r²SCAN + transition-state theory with a kT/h prefactor run on nitrogen vacancy (V_N) in the vicinity of the SiO2/GaN(1-100) interface, 0.5 Å into the GaN from interface 1, total charge +1, reaction: the N vacancy + H2 → 2 H on its cations (remark: one path at one site in one model; may include a change elsewhere in the stack; only one step of a longer route, starting from an intermediate; not checked against measurements) finished: order of magnitude, log10(k/s⁻¹), of the forward rate with zero-point vibrational energy correction at 125 °C = 10.1, order of magnitude, log10(k/s⁻¹), of the forward rate with zero-point vibrational energy correction at 400 °C = 11.5, log10(k_reverse [s⁻¹]) at 125 °C, incl. ZPE = -6.1, log10(k_reverse [s⁻¹]) at 400 °C, incl. ZPE = 1.9
DD-PBE0 on HSE06 geometries run on β-Ga2O3 (C2/m), germanium–beryllium defect pair (Ge_Ga–Be_Ga), charge +1, spin 1/2, on the Ga site with 4 O at a mean 1.84 Å and the Ga site with 4 O at a mean 1.84 Å, about C1 symmetry, nucleus: Ge with 4 O at 1.76 to 1.78 Å, part of the defect, 3.35 Å from the atom with the most spin finished: nuclear quadrupole coupling constant CQ of ⁷³Ge = -27.8 MHz, spin-up minus spin-down electron count in the atom's Voronoi cell = 0.000 electrons
r²SCAN run on a-In–Ga–Zn–O with cation ratio In:Ga:Zn = 4:1:1, O atom (bonded to 1 In and 2 Ga; to 2 In and 2 Ga without the defect; 1.73 Å from the defect) at interstitial H (charge +1; as a hydroxyl; nearest metals In at 2.4 Å, In at 2.6 Å, In at 2.7 Å, Ga at 2.8 Å and Ga at 2.8 Å) (remark: such values missed their lab check; a learned potential made the glass; includes a lasting rearrangement of the glass) finished: ¹⁷O quadrupole coupling C_Q (eQV_zz/h) = 4.21 MHz, quadrupole asymmetry parameter η = 0.86
r²SCAN+rVV10//rev-vdW-DF2 run on the reaction SiH2Cl2* → SiH2Cl* + Cl* on Si-terminated NiSi2(111) precovered with 15.6 Ni per nm², 1.15 nm² cell (remark: the same calculation in rev-vdW-DF2 missed its lab check on clean surfaces' barriers) finished: activation energy of the reverse reaction from the separately adsorbed products = 0.45 eV, transition-state energy relative to the gas-phase reactant = -2.03 eV